Computed values

r2SCAN+rVV10 run on VSiSe₃ (R3̄, rhombohedral) finished: ΔEf = -0.72 eV/atom
r²SCAN run on K2LiIrH6 (Fm-3m) finished: ΔEf = -0.46 eV/atom
r²SCAN run on B2 AlCo (Pm3̄m, cubic) finished: ΔEf = -0.54 eV/atom; vs measured: formation enthalpy -26.4 kcal/mol, or -0.572 eV/atom (298 K)
r2SCAN+U run on sodium strontium nickel oxide Na₂SrNi₂O₆ (C2/c, monoclinic) finished: ΔEf = -1.43 eV/atom
r2SCAN+U run on actinium copper oxide AcCuO₃ (Pm3̄m, cubic) finished: ΔEf = -2.28 eV/atom
r2SCAN+rVV10 run on palladium mercury telluride Pd₄Hg₅Te (P4̄m2, tetragonal) finished: ΔEf = -0.19 eV/atom
r²SCAN run on CaMgPb (Pnma) finished: ΔEf = -0.58 eV/atom
r²SCAN run on yttrium manganese nitride Y₄MnN₅ (Cmcm, orthorhombic) finished: ΔEf = -1.45 eV/atom
r²SCAN run on mercury tungsten oxide Hg₅W₁₈O₅₄ (P6̄2m, hexagonal) finished: ΔEf = -2.15 eV/atom
r²SCAN run on Li₄O₃ (P6₃mc, hexagonal) finished: ΔEf = -1.66 eV/atom
r²SCAN run on scandium nitride Sc₄N (Cmce, orthorhombic) finished: ΔEf = -0.81 eV/atom
r2SCAN+U run on cobalt chromium zirconium oxide CoCrZrO₅ (P2₁/c, monoclinic) finished: ΔEf = -2.46 eV/atom
r2SCAN+U run on CuMgFeO3 (P4/nmm) finished: ΔEf = -1.70 eV/atom
r²SCAN run on cubic FeGe finished: ΔEf = 0.11 eV/atom
r2SCAN+rVV10 run on SnGeO (Ama2, orthorhombic) finished: ΔEf = -0.89 eV/atom
r²SCAN run on Ag2SeS4 (P1) finished: ΔEf = 0.04 eV/atom
r²SCAN run on intermetallic Ti₂PdAu₃In₂ (P4̄m2, tetragonal) finished: ΔEf = -0.42 eV/atom
r2SCAN+U run on AgCrVO4 (Pnma) finished: ΔEf = -1.91 eV/atom
r²SCAN run on scandium boride Sc₄B (R3̄m, rhombohedral) finished: ΔEf = -0.26 eV/atom
r²SCAN run on Cu₅Si₂S (P1̄, triclinic) finished: ΔEf = -0.14 eV/atom
r²SCAN run on SnLu₆Sr₆Rb₈Te₇O₄₂ (R3̄, rhombohedral) finished: ΔEf = -2.36 eV/atom
r2SCAN+rVV10 run on cobalt manganese selenide Co₃MnSe₄ (P4̄m2, tetragonal) finished: ΔEf = -0.42 eV/atom
r²SCAN run on strontium vanadium antimonide Sr₅VSb₄ (P1̄, triclinic) finished: ΔEf = -1.06 eV/atom
r2SCAN+U run on neodymium copper oxide Nd₄Cu₅O₁₁ (C2/m, monoclinic) finished: ΔEf = -2.24 eV/atom
r²SCAN run on platinum gallium aluminum oxide PtGaAlO₅ (C2/m, monoclinic) finished: ΔEf = -1.89 eV/atom
r²SCAN run on intermetallic Zr₂Mn₅Sn₃ (R3m, rhombohedral) finished: ΔEf = -0.15 eV/atom
r2SCAN+rVV10 run on Ta2NO7 (P-1) finished: ΔEf = -2.20 eV/atom
r²SCAN run on intermetallic CoGaAl₂ (Cm, monoclinic) finished: ΔEf = -0.31 eV/atom
r2SCAN+rVV10 run on manganese aluminum arsenide Mn₃AlAs₃ (P4₂/mnm, tetragonal) finished: ΔEf = -0.40 eV/atom
r2SCAN+rVV10 run on indium tin antimonide InSn₃Sb (Imm2, orthorhombic) finished: ΔEf = -0.06 eV/atom
r²SCAN run on ScSiO₂N (Pna2₁, orthorhombic) finished: ΔEf = -2.56 eV/atom
r²SCAN run on intermetallic Co₃PdCu₄ (P4/mmm, tetragonal) finished: ΔEf = 0.00 eV/atom